Calculated properties

We ran MACE-MPA-0 (machine-learned potential) on MgCdS2 in P-4m2 and found that its formation energy is -1.0 eV per atom.
When rhombohedral Al2Ga3N3Sb2 in R3m, No. 160 is calculated with PET-OMAD-S (machine-learned potential), the formation energy is -0.4 eV per atom.
When SrZn2Bi2 in P-3m1 is calculated with BEEF-vdW, the formation energy is -0.3 eV per atom.
We ran HSE06 on tetragonal Cl4I2K2Te in I4/m, No. 87 (remark: doubtful: it includes the strain energy of another functional's geometry) and found that its formation energy is -1.1 eV per atom.
We ran r2SCAN on monoclinic F4InKTl2 in Pm, No. 6 and found that its formation energy is -2.1 eV per atom.
We ran HSE06 on cubic CoGaOsTi in F-43m, No. 216 and found that its formation energy is -0.5 eV per atom.
We ran AM05 on cubic Mg4Se3Te in Pm-3m, No. 221 and found that its formation energy is -1.1 eV per atom.
We ran RPA@r²SCAN on tetragonal Mo2NbTa in P4/mmm, No. 123 and found that its formation energy is -0.2 eV per atom.
We ran PBEsol on MgTi2Mo in P4/mmm and found that its formation energy is 0.0 eV per atom.
When orthorhombic CdSSnTe in Pmm2, No. 25 is calculated with PBEsol+D3(BJ) (remark: doubtful: it includes the strain energy of another functional's geometry), the formation energy is -0.4 eV per atom.
When Ga3AlSb3As in Pm is calculated with r²SCAN+SOC, the formation energy is -0.3 eV per atom.
We ran SCAN on tetragonal AgAuCdGeTe4 in I-4, No. 82 (remark: doubtful: it includes the strain energy of another functional's geometry) and found that its formation energy is -0.2 eV per atom.
When Cu4In3AuSn4 in I-42m is calculated with r2SCAN, the formation energy is 0.0 eV per atom.
When monoclinic I4InNaRb2 in P2/m, No. 10 is calculated with r2SCAN, the formation energy is -1.5 eV per atom.
We ran WC on trigonal CF2Y2 in P-3m1, No. 164 (remark: doubtful: it includes the strain energy of another functional's geometry) and found that its formation energy is -2.6 eV per atom.
We ran RPA@r²SCAN on tetragonal AlCo2Ta in P4/mmm, No. 123 and found that its formation energy is -0.3 eV per atom.
We ran HSE06 on orthorhombic Mo2Te8TiW in Pmm2, No. 25 (remark: doubtful: it includes the strain energy of another functional's geometry) and found that its formation energy is -0.3 eV per atom.
We ran mBEEF on monoclinic GaSe2Sm in Pm, No. 6 (remark: doubtful: it includes the strain energy of another functional's geometry) and found that its formation energy is -1.2 eV per atom.
When Na2MgZrTe4 in P2/m is calculated with r2SCAN, the formation energy is -1.1 eV per atom.
When CoRh2Pd in I-4m2 is calculated with PBEsol, the formation energy is 0.1 eV per atom.
We ran r2SCAN on monoclinic Br4InRbTl2 in P2/m, No. 10 and found that its formation energy is -1.2 eV per atom.
We ran r2SCAN on Na2PbSe2O8 in R-3m and found that its formation energy is -1.3 eV per atom.
When hexagonal GeNi2SiY2 in P-6m2, No. 187 is calculated with LDA, the formation energy is -0.8 eV per atom.
We ran PBEsol on Z-phase CrNTa in P4/nmm, No. 129 and found that its formation energy is -0.9 eV per atom.